First-principles data

We ran DFT-r2SCAN on a free-standing 0.49 nm diameter [0001] nanowire of Ru (P63/mmc) (6 atoms per repeat) (remark: magnetic here, unlike the bulk, perhaps spuriously) and found that its maximum magnetic moment per atomic site is 0.33 Bohr magnetons and its net magnetic moment per 6-atom cell (sum of atomic moments) is 1.98 Bohr magnetons.
When an O atom (bonded to 2 In and 1 Zn; 2.64 Å from the defect) at an O vacancy holding two H (charge 0; as two H on metals; the missing O was bonded to 1 Ga and 3 Zn; nearest metals Zn at 1.7 Å, Zn at 1.9 Å, Zn at 2.5 Å, Ga at 3.1 Å and In at 3.4 Å) in InGaZnO4 (amorphous) is calculated with DFT-r2SCAN (remark: such values missed their lab check; a learned potential made the glass), the NQCC C_Q for ¹⁷O is 5.02 MHz and the electric-field-gradient (EFG) asymmetry η is 0.60.
When Ti(NMe2)4 adsorbed on Si(100)-(2×1), with one Cl on each dimer atom (molecularly adsorbed at 0.85 per nm²) is calculated with rev-vdW-DF2//r2SCAN+rVV10 (remark: not checked against measurements; the gap nearly closes, so it's sensitive to the cell and method), the E_ads (negative for stable adsorption) is -0.54 eV.
When a free-standing (001) slab of polar orthorhombic (Pca21) HfO2 with 4 cation layers (c as polar axis, positive polar surface functionalized with OH⁻ and negative one with H⁺, areal density 1 per 26 Å² each) is calculated with r2SCAN+rVV10 (remark: not checked against measurements), the mean QTAIM charge of the cations in cation plane 1 from the surface at the positive end of the polarization is 2.62 e, the mean QTAIM charge of the cations in cation plane 2 from the surface at the positive end of the polarization is 2.66 e, the mean QTAIM charge of the cations in cation plane 3 from the surface at the positive end of the polarization is 2.66 e and the mean QTAIM charge of the cations in cation plane 4 from the surface at the positive end of the polarization is 2.62 e.
When a recoiling Ge atom in SiGe (F-43m) (bonded to 4 Si, 144-atom cell at 0 K, kicked along [-0.2 -1 -0.57], 29° from pointing at a bonded neighbour, on a line that passes 1.2 Å from the Si atom 2.1 Å ahead) is calculated with r2SCAN molecular dynamics, the peak kinetic energy of any non-PKA atom (20.6 eV recoil) is 6.0 eV, the peak kinetic energy of any non-PKA atom (22.6 eV recoil) is 6.5 eV and the peak kinetic energy of any non-PKA atom (24.8 eV recoil) is 7.1 eV.
We ran DFT-r2SCAN on an O atom (bonded to 3 In and 1 Ga; 3.99 Å from the defect) at interstitial H (charge -1; as a hydroxyl; nearest metals Zn at 2.5 Å, Zn at 2.6 Å, Ga at 2.7 Å, In at 2.8 Å and Ga at 3.0 Å) in amorphous In-Ga-Zn oxide (In:Ga:Zn = 2:1:1) (remark: not checked against measurements; a learned potential made the glass; the structure isn't a minimum in HSE06; metals trap two of the electrons, and in HSE06 such forms are almost never as stable as charge +1; includes a lasting rearrangement of the glass; without the cell's charged background, about 0.2 eV higher per unit of positive charge; with the core hole its sign may differ) and found that its O 1s binding energy shift in the initial-state approximation, relative to the O mean in the pristine film is -0.25 eV and its initial-state oxygen 1s core-electron binding energy minus that of the same atom without the defect is 0.18 eV.
We ran HSE06 on r2SCAN+rVV10 geometries on Pca2₁ HfO2 with 18.8% Ti on the cation sites (stress-free, single Hf26Ti6O64 special quasirandom structure, collective polarization reversal through the nonpolar tetragonal intermediate) (remark: not checked against measurements; the tetragonal structure is distorted) and found that its transition-state energy for polarization switching, relative to the initial polar state is 48.3 meV per formula unit.
We ran DFT-r2SCAN on a Ga atom (bonded to 4 O; 3.77 Å from the defect) at interstitial H (charge +1; as a hydroxyl; nearest metals Zn at 2.3 Å, Zn at 2.3 Å, In at 2.6 Å, In at 2.9 Å and In at 3.0 Å) in amorphous oxide with a metal composition of In:Ga:Zn = 3:1:2 (remark: not checked against measurements; a learned potential made the glass; without the cell's charged background, about 0.2 eV higher per unit of positive charge; with the core hole its sign may differ) and found that its Ga 1s binding energy shift in the initial-state approximation, relative to the Ga mean in the pristine film is 0.46 eV and its initial-state gallium 1s core-electron binding energy minus that of the same atom without the defect is 0.12 eV.
We ran r2SCAN+rVV10//rev-vdW-DF2 on the reaction NH3* + O* → NH2* + OH* on Ni(111) (remark: the same calculation in rev-vdW-DF2 missed its lab check; a lower minimum lies just before the saddle) and found that its activation barrier with respect to the separately adsorbed reactants is 0.79 eV.
When the gas-phase reaction As2H4⁻ → AsH2AsH + H⁻ (parent molecule: diarsane) is calculated with ωB97M-V//ωB97X-D3(BJ) (remark: not checked against measurements), the energy change on dissociation at 0 K is 2.32 eV.
We ran PBEsol on r2SCAN+rVV10 geometries on a cell of 16 MgO formula units in the NaCl structure with 2 Be substituting for Mg (one quasi-random cell, (001) film clamped to the lattice of TiN, space group P1, pseudocubic axes a ≤ b) (remark: this method missed its lab check) and found that its ion-clamped dielectric constant in the a direction is 3.20, its ε^∞_bb is 3.22 and its clamped-ion dielectric constant in the c direction is 3.16.
When loss of one H atom from adsorbed CH3NH to the surface, forming CH2NH* and H*, on Si-terminated NiSi2(111) is calculated with rev-vdW-DF2, the C-H bond length in the transition state (breaking bond) is 1.93 Å, the modulus of the imaginary harmonic frequency of the transition structure on a rigid slab is 300 cm⁻¹, the net Bader charge on the adsorbate in the activated complex is -0.84 e and the ZPE difference between transition state and initial state is -0.13 eV.
We ran r2SCAN+rVV10 on a surface Ir atom (bonded to H and 9 Ir; level with the adsorbate-free surface's top heavy atom; one of 4 alike) beside reacted GeH4 (split into GeH (on Ir) and 3 × H (on Ir)) on bare Ir(111) (coverage 0.98 per nm²) (remark: other products may be lower) and found that its iridium–hydrogen bond length is 1.95 Å, its length of the shortest iridium–iridium bond is 2.64 Å and its longest Ir–Ir bond is 2.78 Å.
We ran transition-state theory on optB88-vdW//r2SCAN+rVV10 on SiH4 adsorbed on dried a-SiO2 substrate with strained Si exposed at the surface and free OH at 1.4 groups/nm² (in-plane cell area 1.45 nm², pressure of the gas 10 Pa) (remark: not checked against measurements; one patch of a glass that a learned potential made; the slab has a lower form) and found that its log10(θ) at adsorption-desorption equilibrium for the intact molecule, 250 °C, reactions ignored is -6.3.
When one Ti atom on free-standing monolayer h-BN with a 21.8° tilt boundary of pentagons and heptagons, with N-N bonds is calculated with rev-vdW-DF2 on r2SCAN+rVV10 geometries (remark: the same calculation in r2SCAN+rVV10 missed its lab check), the E_b at the lowest-energy site, relative to the free atom (positive = bound) is 3.64 eV and the most favourable site energy, adatom on the perfect sheet taken as zero is -2.73 eV.
We ran harmonic transition-state theory on rev-vdW-DF2 on CCCC* dissociation into CCC* and C* on Mo(321) (remark: this method missed its lab check on barriers; the saddle has no imaginary mode on a rigid slab) and found that its log₁₀ of the forward rate constant k_f (s⁻¹) at 200 °C is 1.8, its log₁₀ of the forward rate constant k_f (s⁻¹) at 300 °C is 3.7, its log₁₀ of the forward rate constant k_f (s⁻¹) at 400 °C is 5.1 and its log10 of the site-normalized backward rate constant in s⁻¹ at unit coverages, 300 °C is 1.3.